Computed values

compound; symmetry; functional; remark; net magnetic moment μ [Bohr magnetons per atom]
hexagonal KMo3Te3; P63/m; r2SCAN+rVV10; -; 0.00
hexagonal ScHf2B2N2; P63/mmc; optB86b-vdW; -; 0.00
tetragonal SrBe(CN2)2; I4/mcm; r2SCANh; -; 0.00
Cu3MoO6; Pa-3; r2SCAN+U; -; 0.00
trigonal Cd(ClO4)2; P-3m1; optB86b-vdW; -; 0.00
orthorhombic Ga2AlAs3; Cmc21; HSEsol; -; 0.00
triclinic Al6As4O15; P-1; HSEsol; -; 0.00
rhombohedral V3Ru5CuGe; R3m; r2SCAN; -; 0.00
rhombohedral PdPt3Si4S4; R3; r2SCAN+rVV10; -; 0.00
half-Heusler YAuSn; F-43m; r2SCAN; -; 0.00
monoclinic Ag2AuRhS4; P2/m; HSE06; -; 0.00
monoclinic Pt5SbSe3; Pc; r2SCAN; -; 0.00
tetragonal Th3Ge2; P4/mbm; r2SCAN; -; 0.00
cubic Sc3PS3; Pm-3m; r2SCAN+rVV10; -; 0.00
orthorhombic HoScNi; Pnma; r2SCAN; 4f moments left out; 0.00
ZnB2Se4; I-42m; r2SCAN+rVV10; -; 0.00